First-principles data

Q: What does rVV10 give for an atomically thin sheet of SnZrBr6 in C2/m, monoclinic (1L nanosheet)?
A: The effective mass of electrons is 0.72 m_e.

Q: What does SOGGA give for FePd3Ni4 in I4/mmm, tetragonal?
A: The mean density of states in a window of roughly ±0.4 eV centred on EF is 1.112 states/eV per atom, the spin polarization around the Fermi energy is -50.61 % and the largest single-site spin moment (m_max) is 3.017 μB.

Task: estimate the HISS result for HfZrNb2Sn2 in I4mm, tetragonal.
Answer: mean density of states in a window of roughly ±0.4 eV centred on EF 0.406 states/eV per atom

Task: estimate the evGW0@r²SCAN result for a neutral Cd-on-Ni antisite defect (Cd_{Ni}) in Rb2CdNiF6 in Fm-3m, cubic (periodic cell with 40 atoms) (remark: not the ground state; doubtful).
Answer: calculated largest energy gap near the Fermi level 6.082 eV and calculated HOMO-LUMO gap 6.082 eV

Q: What does OFR2 give for a neutral Zr vacancy (site 1 of 5) in Hf2Zr5C3N4 in Cm (42-atom cell, from the pure elements) (remark: doubtful: it includes the strain energy of another functional's geometry)?
A: The ΔEf is 7.84 eV.

Task: estimate the r2SCAN result for Al3InPAsSb2 in Amm2, orthorhombic.
Answer: formation energy per atom -0.36 eV atom⁻¹

Q: What does r2SCAN give for the (100) face of Hf8Sn in I4/mmm, tetragonal (t_film = 9.5 Å) (remark: doubtful)?
A: The mean density of states in a window of roughly ±0.2 eV centred on EF is 1.090 states/eV per atom.

Q: What does OFR2 give for a neutral Ti-on-Mo antisite defect (Ti_{Mo}) in ZrTi2MoN2 in P2/m, monoclinic (periodic cell with 24 atoms)?
A: The mean density of states in a window of roughly ±0.4 eV centred on EF is 0.527 states/eV per atom.

Task: estimate the HSE06 result for the (110) surface of YScPt2 in Fm-3m (4.8 Å film).
Answer: calculated energy gap 0.00 eV

Task: estimate the r2SCAN result for B2 CoFe in Pm-3m, cubic.
Answer: mean density of states in a window of roughly ±0.4 eV centred on EF 0.431 states/eV per atom, spin polarization around the Fermi energy -40.63 % and largest single-site spin moment (m_max) 3.096 μB
Experiment gives it an ordered moment of 2.8 μB (for Fe, ordered alloy, approximate, neutron diffraction and magnetization).

Task: estimate the PBEsol result for Fe4PtNi3 in R3m, rhombohedral (remark: without LO-TO splitting).
Answer: highest phonon wavenumber at q = 0 (without LO–TO splitting) 327 1/cm

Q: What does HSE06 give for ordered Hf0.25Zr0.75O2 in I-42m, tetragonal?
A: The ΔE_mix vs. P42/nmc HfO2 and P42/nmc ZrO2 is 0.664 meV atom⁻¹.